Simulation summary

ordered Ta0.75Nb0.25NO (#8), C_N defect (next to 1 Nb and 1 Ta), x_C = 25%; GGA-PBEsol; total magnetic moment per cell 1 μ_B; maximum atom-resolved spin moment 0.182 μ_B
VMoNi4 (#12); GGA-PBE; lowest zone-center optical phonon frequency (negative if imaginary) 129.6 cm-1